GGA-PBEsol gives the band of the Si-H stretch of SiH bonded to three Si (2 modes per cell) at the reacting site before the step BH3(g) → BH2* + H* (at two bonded surface atoms (bare Si and bare Si)) on otherwise H-covered Si(110) (1.3 nm² cell) (remark: not checked against measurements; rough, from few k-points) a sum of the two in-plane components of the infrared intensity per cell of 140 km/mol. HSE06 (partly with r2SCAN force constants) + T-matrix and Boltzmann transport predicts that H on C's site in 3C-SiC (F-43m) (charge +3, no free-carrier scattering, 1e20 defects/cm³) (remark: the same calculation in r2SCAN missed its lab check on dopants that give free carriers; from a small supercell, whose images affect the defect strongly; rough, as an atom is too loosely held to be harmonic) has an average defect scattering rate of 2 THz phonons from mass contrast alone of 0.0096 ns⁻¹, an average defect scattering rate of 3 THz phonons from mass contrast alone of 0.049 ns⁻¹, an average defect scattering rate of 4 THz phonons from mass contrast alone of 0.15 ns⁻¹, an average defect scattering rate of 6 THz phonons from mass contrast alone of 0.78 ns⁻¹, an average defect scattering rate of 8 THz phonons from mass contrast alone of 2.9 ns⁻¹ and an average defect scattering rate of 12 THz phonons from mass contrast alone of 6.4 ns⁻¹. PBE0-D3(BJ)//ωB97X-D3(BJ) gives the gas-phase dissociative ionization e⁻ + Si(O)HBr → SiHBr + O⁺ + 2 e⁻ (remark: not checked against measurements) a reaction threshold energy from thermochemistry at 0 K of 19.70 eV. ωB97M-V without VV10//ωB97X-D3(BJ) predicts that gaseous SnF(NH2)2 (name: diamidofluorotin) has a net dipole moment of 3.55 D. PBE0-D3(BJ) gives the gas-phase reaction BiH2(hmds) → BiH2 + hmds (hmds: bis(trimethylsilyl)amido) (remark: not checked against measurements) an enthalpy of bond dissociation at 298 K of 232.6 kJ mol⁻¹ and a ΔS(298 K, 1 bar) for the reaction of 195 J/(mol K). r2SCAN+rVV10 predicts that a T-phase (P42/nmc) Hf₀.₅Zr₀.₅O₂ (100) film with 8 layers of metal ions and vacuum on both sides (indexed on a 3.6 × 3.6 × 5.2 Å cell, Hf and Zr in alternate planes, with 4 H2O taken up on each face per 37 Å² cell) (remark: not checked against measurements) has a longitudinal surface stress along the 5.18 Å edge of the surface cell (negative if compressive) of -0.69 N/m, a transverse surface stress (90° to the 5.18 Å cell axis, tensile > 0) of 2.55 N/m and a magnitude of the surface stress fxy (x along the 5.18 Å cell edge) of 0.20 N/m. B2GP-PLYP-D3(BJ)//ωB97X-D3(BJ) predicts that the gas-phase dissociative ionization e⁻ + Rh(Me-amd)(C2H4) → Rh(C2H4) + Me-amd⁺ (rearranged) + 2 e⁻ (Me-amd: N,N'-dimethylacetamidinato) (remark: not checked against measurements) has a reaction threshold energy from thermochemistry at 0 K of 11.45 eV. harmonic transition-state theory on r2SCAN+rVV10//rev-vdW-DF2 gives the reaction CCC* → C2* + C* on Ru(10-15) (remark: the same calculation in rev-vdW-DF2 missed its lab check on barriers) a log₁₀ of the forward rate constant kf (s⁻¹) at 200 °C of 3.9, a log₁₀ of the forward rate constant kf (s⁻¹) at 300 °C of 5.5, a log₁₀ of the forward rate constant kf (s⁻¹) at 400 °C of 6.6 and a log10 of the reverse rate constant in s⁻¹ at 300 °C, per site at unit coverages of -4.5. RPBE gives interfacial P at coincident Ru(0001)/low-quartz SiO₂(0001) (O-terminated) (one solute atom per 0.82 nm², matched at 13:4 surface cells, rotated by 13.9°, SiO2 strained by -0.9% and -0.9%) (remark: the same calculation in r2SCAN missed its lab check; an idealized interface, with no sites tried inside the SiO2; the fracture surfaces are metastable; the bare oxygen-rich face may have a lower form) an effect of solute on work of separation, per solute atom, Rice-Wang (positive = cohesion-enhancing, negative = embrittling), Ru-side fracture surface carrying the solute of -0.63 eV. RPBE predicts that Si on Pd's site paired with one Pd vacancy in palladium silicide (Pd₂Si) (P6̄2m, No. 189) (remark: the same calculation in r2SCAN missed its lab check on diffusion in compounds; its lowest form is 2 × Pd vacancy plus Si interstitial; a lower path may exist; may not be converged with the cell's size; may depend on the cell's size; the crystal distorts easily, so it may depend on the cell) has a Q∥c (formation plus migration), stoichiometric crystal at 300 °C of 3.38 eV. r²SCAN gives Al on N's site in VN (P-6m2) (remark: not checked against measurements; a structure wasn't relaxed in its final electronic state) a solution energy of Al relative to bulk Al and N₂ of 9.79 eV. r2SCAN on HSE06 geometries predicts that Mo on Hf's site in monoclinic HfO2 (P21/c) (charge -2, spin 1, about C1 symmetry, nucleus: O with 2 Hf at 2.01 to 2.03 Å and 1 Mo at 2.06 Å, 2.06 Å from the atom with the most spin) (remark: this charge is never the stable one; in a test radical the isotropic part was over 25% off the all-electron value) has a Fermi contact hyperfine coupling a_iso of ¹⁷O of -3.60 MHz and a ¹⁷O anisotropic HFCC A_aniso (A∥ = A_iso + 2A_aniso) of 2.54 MHz.